Simulation summary

formula, symmetry, case, functional, static permittivity
SrO3, "Aea2, #41", under 5 GPa, DFT (r2SCAN), 8.2
M'-yttrium tantalate, -, (100) in-plane biaxial strain of -1%, DFT (r2SCAN), 15.5